DFT results

[DFT-r2SCAN] Mg₄ZrN₄ (space group P-1): energy of the cheapest swap of two unlike atoms = 0.68 eV
[DFT-r2SCAN] CoNiSi₂ (space group P2₁/m): net magnetic moment = 0.00 μB/atom
[r2SCAN+rVV10] CaPb₂O₂Br₂ (space group Pnma): density = 6.41 g/cm³, energy above competing phases = 21 meV/atom, cohesive energy = 4.22 eV/atom
[DFT-r2SCAN] Mg₂Pt₄Ge (space group P4/mmm): formation energy = -0.67 eV/atom